First-principles data

1. MgRu3V2 in #123: r2SCAN+rVV10 elongation ratio of the Wulff shape 1, flatness of the Wulff polyhedron 1.31, Wulff area fraction of the main facet family 25 %, weighted surface energy of the Wulff shape 2.75 J m⁻², formation energy ΔEf for a 5 nm crystallite -0.047 eV atom⁻¹, Wulff crystal sphericity 0.95
2. BeNd2Sb4 in #115: r2SCAN+rVV10 (remark: with most of the surface rearranged) elongation ratio of the Wulff shape 1.21, flatness of the Wulff polyhedron 1, Wulff area fraction of the main facet family 41 %, weighted surface energy of the Wulff shape 0.89 J m⁻², formation energy ΔEf for a 5 nm crystallite -0.661 eV atom⁻¹, Wulff crystal sphericity 0.95